DFT results

As1 Ba1 Sb1 [Amm2, orthorhombic] by rMS-RPBEl -> volume 33.0 Å³/atom
C1 Hf1 N1 Nb1 [I-4m2, tetragonal] by MACE-MPA-0 (machine-learned potential) -> bulk modulus 294 GPa
Cu2 Zn1 Zr1 [Fm-3m, cubic] by SOGGA -> density of states within about 0.2 eV of the Fermi level 0.332 states/eV per atom, mean Fermi velocity 5.605 10⁵ m/s, Drude plasma energy (mean over directions) 4.309 eV, resistivity times mean free path, ρλ (mean over directions) 15.46 10⁻¹⁶ Ω m²
Ca1 O4 Zn3 [R3m, rhombohedral] by r2SCAN -> calculated band gap 1.47 eV